PF<sub>3</sub> adsorbed on the Al-terminated RuAl(100) surface by optB88-vdW//rev-vdW-DF2 (remark: the same calculation in rev-vdW-DF2 missed its lab check; an adsorbate has partly split; some starts fell apart, so it may be short-lived) → adsorption energy (negative values indicate binding) -1.93 eV, formation energy w.r.t. HF(g) + PH<sub>3</sub>(g) + H<sub>2</sub>(g) -3.47 eV